Relaxed structures from a DFT study of Mg on Al's site at the Al core of the 30° Shockley partial in AlSb (F-43m)

They can include metastable forms and reference structures, such as a clean host or a free molecule. Learned potentials proposed many of the starting structures, and made any amorphous part.

The defect in the perfect supercell (Al287MgSb288), relaxed in r2SCAN:
576
Lattice="22.7057 -21.4071 0 22.7057 21.4071 0 0 0 17.4789" pbc="T T T"
Sb 22.705 -18.732 0
Al 25.226 -17.841 0.001
Sb 17.66 -15.161 0.001
Sb 25.225 -15.165 0.001
Al 20.183 -14.271 0.001
Al 27.747 -14.274 0
Sb 12.614 -11.595 0
Sb 20.182 -11.594 0.001
Sb 27.746 -11.599 0.001
Al 15.137 -10.704 0.001
Al 22.705 -10.704 0.001
Sb 15.137 -8.027 0
Sb 22.702 -8.028 0.001
Sb 30.248 -8.028 0.015
Al 10.091 -7.135 0
Al 17.66 -7.136 0
Al 25.226 -7.138 0
Sb 10.092 -4.458 -0.001
Sb 17.661 -4.459 0
Sb 25.23 -4.461 0
Al 5.044 -3.568 -0.001
Al 12.614 -3.567 0
Al 20.184 -3.569 0
Al 27.756 -3.573 -0.002
Sb 5.045 -0.892 -0.001
Sb 12.614 -0.89 -0.001
Sb 20.185 -0.893 -0.001
Sb 27.754 -0.895 -0.001
Sb 35.314 -0.87 0.014
Sb 42.89 -0.893 0
Al -0.002 -0.002 0.001
Al 7.567 0 0
Al 15.137 0.002 0
Al 22.708 -0.001 0
Al 30.278 -0.005 -0.001
Al 37.843 0.001 -0.001
Sb 7.568 2.676 0
Sb 15.137 2.679 -0.001
Sb 22.707 2.676 -0.001
Sb 30.275 2.674 0
Sb 37.844 2.68 0.002
Al 10.091 3.57 0
Al 17.661 3.569 -0.002
Al 25.23 3.567 0
Al 32.796 3.569 0.001
Al 40.367 3.569 0.001
Sb 10.091 6.245 -0.001
Sb 25.228 6.244 -0.001
Sb 32.796 6.246 0
Al 12.613 7.149 -0.001
Al 20.181 7.139 0
Al 27.751 7.135 0
Al 35.319 7.135 0.001
Sb 27.751 9.812 -0.001
Al 15.15 10.71 0.024
Al 22.702 10.705 0
Al 30.273 10.704 0
Sb 30.275 13.381 -0.001
Al 17.661 14.255 0.026
Al 25.228 14.271 -0.001
Sb 25.228 16.948 -0.001
Al 20.171 17.834 -0.001
Sb 15.179 13.354 0.062
Al 21.443 -17.841 2.185
Sb 21.442 -15.164 2.186
Sb 29.013 -15.163 2.184
Al 16.398 -14.271 2.186
Al 23.965 -14.273 2.186
Sb 16.398 -11.594 2.186
Sb 23.963 -11.597 2.186
Sb 31.537 -11.592 2.182
Al 11.352 -10.703 2.185
Al 18.921 -10.704 2.186
Al 26.486 -10.706 2.186
Sb 11.354 -8.026 2.184
Sb 18.92 -8.027 2.185
Sb 26.475 -8.03 2.191
Sb 34.064 -8.022 2.174
Al 36.606 -7.156 2.19
Al 13.875 -7.135 2.185
Al 21.443 -7.137 2.186
Al 28.995 -7.139 2.192
Sb 6.307 -4.459 2.184
Sb 13.876 -4.458 2.184
Sb 21.445 -4.461 2.185
Sb 29.014 -4.461 2.186
Sb 36.58 -4.468 2.175
Al 8.829 -3.567 2.185
Al 16.399 -3.567 2.185
Al 23.969 -3.57 2.185
Al 31.543 -3.576 2.177
Al 39.1 -3.577 2.177
Sb 1.263 -0.891 2.185
Sb 8.83 -0.891 2.184
Sb 16.399 -0.89 2.184
Sb 23.969 -0.893 2.184
Sb 31.537 -0.895 2.186
Sb 39.103 -0.896 2.183
Al 3.784 0.001 2.185
Al 11.352 0.001 2.185
Al 18.923 -0.001 2.184
Al 26.492 -0.002 2.184
Al 34.055 0.012 2.192
Al 41.624 -0.004 2.184
Sb 3.784 2.676 2.185
Sb 11.352 2.676 2.185
Sb 18.923 2.675 2.183
Sb 26.491 2.674 2.184
Sb 34.055 2.688 2.191
Sb 41.627 2.674 2.186
Al 6.306 3.569 2.184
Al 13.874 3.571 2.185
Al 21.445 3.568 2.184
Al 29.014 3.566 2.185
Al 36.581 3.569 2.187
Sb 13.876 6.246 2.183
Sb 21.445 6.244 2.183
Sb 29.013 6.243 2.184
Sb 36.581 6.246 2.186
Al 8.83 7.14 2.183
Al 16.405 7.122 2.194
Al 23.967 7.136 2.184
Al 31.534 7.136 2.185
Sb 16.408 9.789 2.196
Sb 23.967 9.812 2.183
Sb 31.535 9.813 2.184
Al 11.357 10.71 2.178
Al 18.922 10.704 2.188
Al 26.489 10.704 2.184
Sb 18.951 13.38 2.197
Sb 26.492 13.38 2.183
Al 21.462 14.271 2.194
Al 29.013 14.273 2.184
Sb 21.445 16.948 2.183
Al 23.965 17.839 2.185
Sb 22.705 -18.732 4.37
Al 25.227 -17.839 4.37
Sb 17.659 -15.164 4.37
Sb 25.228 -15.163 4.37
Al 20.181 -14.273 4.371
Al 27.751 -14.271 4.369
Sb 12.613 -11.594 4.37
Sb 20.18 -11.596 4.371
Sb 27.751 -11.595 4.37
Al 15.136 -10.703 4.37
Al 22.703 -10.705 4.371
Al 30.276 -10.703 4.367
Sb 15.135 -8.027 4.37
Sb 22.698 -8.029 4.373
Sb 30.274 -8.027 4.369
Al 10.092 -7.135 4.369
Al 17.658 -7.135 4.37
Al 25.22 -7.137 4.374
Al 32.803 -7.142 4.36
Sb 10.092 -4.458 4.369
Sb 17.66 -4.459 4.369
Sb 25.229 -4.461 4.37
Sb 32.8 -4.462 4.367
Sb 40.365 -4.462 4.367
Al 5.045 -3.567 4.369
Al 12.614 -3.567 4.37
Al 20.184 -3.57 4.369
Al 27.753 -3.57 4.369
Al 35.327 -3.575 4.36
Sb 5.046 -0.891 4.37
Sb 12.614 -0.891 4.369
Sb 20.184 -0.894 4.368
Sb 27.751 -0.893 4.37
Sb 35.32 -0.894 4.369
Sb 42.888 -0.894 4.369
Al -0.002 -0.001 4.37
Al 7.568 0.002 4.37
Al 15.137 0.001 4.37
Al 22.707 -0.001 4.369
Al 30.275 -0.004 4.369
Al 37.843 -0.005 4.368
Sb 7.569 2.678 4.369
Sb 15.137 2.677 4.369
Sb 22.707 2.675 4.368
Sb 30.274 2.675 4.37
Sb 37.842 2.674 4.37
Al 10.091 3.571 4.369
Al 17.663 3.559 4.372
Al 25.229 3.567 4.369
Al 32.794 3.573 4.375
Al 40.365 3.565 4.37
Sb 10.092 6.247 4.369
Sb 17.667 6.232 4.375
Sb 25.23 6.243 4.368
Sb 32.795 6.249 4.372
Al 12.616 7.14 4.368
Al 20.186 7.134 4.371
Al 27.751 7.135 4.369
Al 35.319 7.136 4.371
Sb 12.616 9.815 4.367
Sb 20.188 9.809 4.37
Sb 27.752 9.812 4.368
Al 15.142 10.702 4.369
Al 22.709 10.703 4.371
Al 30.273 10.705 4.369
Sb 15.14 13.378 4.386
Sb 22.722 13.379 4.376
Sb 30.277 13.381 4.367
Al 17.663 14.266 4.369
Al 25.239 14.272 4.373
Sb 25.23 16.949 4.369
Al 20.181 17.835 4.368
Al 21.443 -17.841 6.555
Sb 21.443 -15.164 6.555
Sb 29.013 -15.162 6.554
Al 16.397 -14.273 6.555
Al 23.966 -14.272 6.555
Sb 16.396 -11.596 6.555
Sb 23.966 -11.596 6.555
Sb 31.537 -11.593 6.554
Al 11.352 -10.702 6.555
Al 18.919 -10.704 6.555
Al 26.49 -10.704 6.555
Sb 11.353 -8.026 6.554
Sb 18.916 -8.028 6.555
Sb 26.489 -8.028 6.554
Sb 34.057 -8.025 6.553
Al 13.875 -7.135 6.555
Al 21.437 -7.136 6.555
Al 29.015 -7.139 6.554
Al 36.585 -7.139 6.554
Sb 6.309 -4.458 6.554
Sb 13.876 -4.459 6.554
Sb 21.444 -4.46 6.555
Sb 29.015 -4.461 6.554
Sb 36.579 -4.46 6.553
Al 8.83 -3.566 6.554
Al 16.398 -3.568 6.555
Al 23.968 -3.568 6.555
Al 31.541 -3.574 6.554
Al 39.104 -3.575 6.554
Sb 1.261 -0.892 6.554
Sb 8.831 -0.89 6.554
Sb 16.399 -0.892 6.554
Sb 23.967 -0.892 6.554
Sb 31.537 -0.895 6.554
Sb 39.103 -0.895 6.554
Al 3.783 0.001 6.554
Al 11.353 0.002 6.554
Al 18.924 -0.007 6.555
Al 26.49 -0.001 6.554
Al 34.061 -0.004 6.554
Al 41.625 -0.004 6.555
Sb 3.784 2.677 6.554
Sb 11.353 2.678 6.554
Sb 18.927 2.667 6.554
Sb 26.489 2.676 6.554
Sb 34.057 2.675 6.555
Sb 41.627 2.674 6.555
Al 6.307 3.569 6.554
Al 13.876 3.57 6.554
Al 21.447 3.565 6.555
Al 29.012 3.567 6.555
Al 36.58 3.565 6.555
Sb 13.876 6.246 6.554
Sb 21.449 6.24 6.554
Sb 29.012 6.244 6.555
Sb 36.58 6.243 6.555
Al 8.831 7.139 6.554
Al 16.401 7.132 6.554
Al 23.97 7.134 6.555
Al 31.532 7.141 6.555
Sb 16.402 9.807 6.554
Sb 23.972 9.809 6.554
Sb 31.534 9.816 6.554
Al 11.357 10.706 6.554
Al 18.923 10.702 6.554
Al 26.493 10.703 6.555
Sb 18.928 13.379 6.553
Sb 26.502 13.379 6.554
Al 21.449 14.271 6.554
Al 29.02 14.273 6.554
Sb 21.445 16.947 6.554
Al 23.967 17.839 6.554
Sb 22.705 -18.732 8.739
Al 25.227 -17.839 8.739
Sb 17.659 -15.164 8.739
Sb 25.228 -15.163 8.739
Al 20.181 -14.273 8.739
Al 27.751 -14.271 8.739
Sb 12.613 -11.594 8.739
Sb 20.18 -11.596 8.739
Sb 27.751 -11.595 8.739
Al 15.136 -10.703 8.74
Al 22.703 -10.705 8.739
Al 30.275 -10.702 8.741
Sb 15.135 -8.026 8.74
Sb 22.698 -8.029 8.737
Sb 30.274 -8.026 8.74
Al 10.092 -7.135 8.74
Al 17.657 -7.135 8.74
Al 25.22 -7.137 8.735
Al 32.803 -7.141 8.747
Sb 10.092 -4.458 8.739
Sb 17.66 -4.459 8.74
Sb 25.229 -4.46 8.739
Sb 32.799 -4.461 8.742
Sb 40.364 -4.462 8.741
Al 5.046 -3.567 8.739
Al 12.614 -3.567 8.739
Al 20.184 -3.57 8.741
Al 27.754 -3.57 8.739
Al 35.326 -3.575 8.747
Sb 5.046 -0.891 8.738
Sb 12.614 -0.891 8.739
Sb 20.185 -0.894 8.741
Sb 27.751 -0.893 8.738
Sb 35.319 -0.894 8.74
Sb 42.888 -0.893 8.74
Al -0.002 -0.001 8.739
Al 7.568 0.002 8.739
Al 15.137 0.001 8.74
Al 22.707 -0.001 8.741
Al 30.275 -0.004 8.739
Al 37.842 -0.005 8.741
Sb 7.569 2.678 8.739
Sb 15.137 2.677 8.74
Sb 22.707 2.675 8.741
Sb 30.274 2.675 8.739
Sb 37.842 2.674 8.739
Al 10.091 3.571 8.739
Al 17.663 3.559 8.737
Al 25.23 3.567 8.741
Al 32.794 3.573 8.736
Al 40.364 3.565 8.74
Sb 10.092 6.247 8.74
Sb 17.667 6.232 8.733
Sb 25.23 6.243 8.741
Sb 32.795 6.25 8.738
Al 12.616 7.14 8.74
Al 20.186 7.134 8.738
Al 27.752 7.135 8.74
Al 35.319 7.136 8.739
Sb 12.615 9.815 8.741
Sb 20.188 9.809 8.737
Sb 27.752 9.812 8.74
Al 15.142 10.702 8.738
Al 22.709 10.703 8.738
Al 30.273 10.705 8.74
Sb 15.14 13.378 8.722
Sb 22.722 13.379 8.732
Sb 30.277 13.381 8.741
Al 17.663 14.266 8.738
Al 25.239 14.273 8.736
Sb 25.231 16.949 8.739
Al 20.18 17.836 8.74
Al 21.443 -17.84 10.924
Sb 21.442 -15.164 10.924
Sb 29.013 -15.162 10.924
Al 16.398 -14.271 10.924
Al 23.965 -14.273 10.924
Sb 16.398 -11.594 10.924
Sb 23.963 -11.597 10.923
Sb 31.537 -11.593 10.926
Al 11.352 -10.703 10.925
Al 18.92 -10.703 10.924
Al 26.486 -10.705 10.923
Sb 11.353 -8.026 10.925
Sb 18.919 -8.027 10.924
Sb 26.475 -8.03 10.918
Sb 34.064 -8.022 10.932
Al 36.606 -7.156 10.917
Al 13.875 -7.135 10.925
Al 21.442 -7.137 10.925
Al 28.995 -7.139 10.916
Sb 6.307 -4.459 10.924
Sb 13.876 -4.458 10.924
Sb 21.445 -4.461 10.925
Sb 29.014 -4.461 10.923
Sb 36.579 -4.468 10.932
Al 8.829 -3.567 10.924
Al 16.399 -3.567 10.925
Al 23.969 -3.57 10.925
Al 31.543 -3.576 10.934
Al 39.101 -3.577 10.931
Sb 1.263 -0.891 10.923
Sb 8.83 -0.891 10.923
Sb 16.399 -0.891 10.925
Sb 23.969 -0.893 10.925
Sb 31.536 -0.895 10.923
Sb 39.103 -0.896 10.925
Al 3.784 0.001 10.924
Al 11.352 0.001 10.924
Al 18.923 -0.001 10.925
Al 26.493 -0.002 10.925
Al 34.054 0.013 10.916
Al 41.625 -0.003 10.926
Sb 3.785 2.677 10.924
Sb 11.352 2.676 10.924
Sb 18.923 2.675 10.925
Sb 26.491 2.674 10.925
Sb 34.055 2.689 10.919
Sb 41.627 2.675 10.924
Al 6.307 3.569 10.924
Al 13.874 3.57 10.925
Al 21.445 3.568 10.925
Al 29.014 3.566 10.925
Al 36.581 3.569 10.923
Sb 13.875 6.245 10.925
Sb 21.445 6.244 10.925
Sb 29.013 6.243 10.925
Sb 36.581 6.247 10.924
Al 8.83 7.139 10.926
Al 16.404 7.122 10.915
Al 23.967 7.136 10.925
Al 31.534 7.137 10.925
Sb 16.408 9.789 10.911
Sb 23.968 9.812 10.925
Sb 31.535 9.813 10.925
Al 11.357 10.709 10.93
Al 18.922 10.703 10.92
Al 26.489 10.704 10.925
Sb 18.951 13.379 10.908
Sb 26.492 13.38 10.925
Al 21.462 14.271 10.915
Al 29.013 14.272 10.925
Sb 21.446 16.948 10.925
Al 23.966 17.84 10.924
Sb 15.18 13.353 13.043
Sb 22.705 -18.732 13.109
Al 25.227 -17.84 13.108
Sb 17.66 -15.16 13.109
Sb 25.225 -15.165 13.108
Al 20.183 -14.271 13.109
Al 27.747 -14.273 13.108
Sb 12.614 -11.594 13.109
Sb 20.182 -11.594 13.109
Sb 27.746 -11.598 13.107
Al 15.136 -10.704 13.11
Al 22.705 -10.704 13.109
Al 30.269 -10.705 13.111
Sb 15.137 -8.027 13.109
Sb 22.702 -8.028 13.109
Sb 30.247 -8.028 13.094
Al 32.773 -7.157 13.122
Al 10.091 -7.135 13.11
Al 17.659 -7.136 13.11
Al 25.226 -7.138 13.109
Sb 10.092 -4.458 13.109
Sb 17.66 -4.459 13.109
Sb 25.23 -4.461 13.109
Sb 32.808 -4.469 13.111
Sb 40.361 -4.467 13.115
Al 5.044 -3.568 13.109
Al 12.614 -3.567 13.109
Al 20.184 -3.569 13.11
Al 27.755 -3.572 13.11
Al 35.329 -3.544 13.12
Sb 5.045 -0.892 13.109
Sb 12.614 -0.89 13.109
Sb 20.185 -0.893 13.109
Sb 27.754 -0.895 13.109
Sb 35.313 -0.867 13.095
Sb 42.89 -0.893 13.109
Al -0.001 -0.002 13.108
Al 7.568 0 13.108
Al 15.137 0.002 13.11
Al 22.708 -0.001 13.11
Al 30.278 -0.004 13.11
Al 37.843 0.001 13.11
Sb 7.568 2.676 13.108
Sb 15.137 2.679 13.11
Sb 22.707 2.675 13.11
Sb 30.275 2.674 13.109
Sb 37.844 2.681 13.108
Al 10.091 3.57 13.108
Al 17.661 3.569 13.11
Al 25.23 3.567 13.11
Al 32.797 3.569 13.11
Al 40.367 3.57 13.109
Sb 10.091 6.245 13.11
Sb 17.659 6.244 13.111
Sb 25.229 6.243 13.11
Sb 32.796 6.246 13.11
Al 12.613 7.149 13.11
Al 20.181 7.139 13.109
Al 27.751 7.135 13.11
Al 35.319 7.135 13.11
Sb 12.617 9.822 13.117
Sb 20.181 9.814 13.11
Sb 27.751 9.812 13.109
Al 15.151 10.71 13.084
Al 22.703 10.706 13.109
Al 30.273 10.704 13.11
Sb 22.707 13.382 13.111
Sb 30.275 13.381 13.109
Al 17.661 14.253 13.08
Al 25.228 14.271 13.11
Sb 25.228 16.948 13.109
Al 20.172 17.834 13.109
Al 21.45 -17.832 15.294
Sb 21.446 -15.158 15.294
Sb 29.001 -15.175 15.294
Al 16.399 -14.272 15.295
Al 23.968 -14.269 15.294
Sb 16.398 -11.595 15.294
Sb 23.966 -11.594 15.294
Sb 31.516 -11.62 15.294
Al 11.352 -10.703 15.294
Al 18.921 -10.704 15.295
Al 26.489 -10.704 15.294
Al 34.024 -10.697 15.294
Sb 33.979 -8.055 15.293
Sb 11.353 -8.026 15.294
Sb 18.92 -8.027 15.294
Sb 26.485 -8.028 15.294
Al 13.875 -7.135 15.294
Al 21.443 -7.137 15.295
Al 29.011 -7.141 15.295
Mg 36.58 -7.135 15.293
Sb 6.307 -4.458 15.293
Sb 13.876 -4.458 15.294
Sb 21.445 -4.461 15.294
Sb 29.017 -4.463 15.293
Sb 36.586 -4.368 15.292
Al 8.829 -3.567 15.294
Al 16.399 -3.567 15.294
Al 23.969 -3.57 15.294
Al 31.546 -3.578 15.294
Al 39.093 -3.54 15.294
Sb 1.259 -0.895 15.294
Sb 8.83 -0.89 15.293
Sb 16.399 -0.891 15.294
Sb 23.969 -0.893 15.294
Sb 31.539 -0.897 15.294
Sb 39.123 -0.865 15.294
Al 3.78 -0.004 15.294
Al 11.352 0.002 15.294
Al 18.923 -0.001 15.294
Al 26.493 -0.003 15.294
Al 34.061 0 15.295
Al 41.639 0.016 15.294
Sb 3.779 2.671 15.294
Sb 11.353 2.679 15.293
Sb 18.923 2.675 15.293
Sb 26.491 2.674 15.294
Sb 34.058 2.68 15.294
Sb 41.635 2.69 15.294
Al 6.3 3.56 15.294
Al 13.875 3.574 15.294
Al 21.445 3.569 15.294
Al 29.014 3.566 15.294
Al 36.582 3.566 15.294
Sb 21.443 6.245 15.293
Sb 29.013 6.243 15.294
Sb 36.581 6.245 15.294
Sb 13.875 6.25 15.293
Al 8.815 7.121 15.294
Al 16.397 7.149 15.294
Al 23.966 7.137 15.294
Al 31.534 7.137 15.294
Sb 16.39 9.822 15.293
Sb 23.966 9.813 15.293
Sb 31.535 9.813 15.294
Al 18.913 10.711 15.293
Al 26.488 10.704 15.294
Sb 18.912 13.386 15.293
Sb 26.492 13.38 15.293
Al 21.432 14.268 15.294
Al 29.013 14.272 15.294
Sb 21.44 16.946 15.293
Al 23.961 17.836 15.294
Al 30.268 -10.704 17.477
Al 32.774 -7.157 17.463
Sb 32.807 -4.469 17.477
Sb 40.36 -4.466 17.471
Al 35.328 -3.547 17.466
Sb 17.66 6.244 17.477
Sb 12.617 9.822 17.47
Sb 20.181 9.814 17.477
Sb 22.708 13.381 17.477
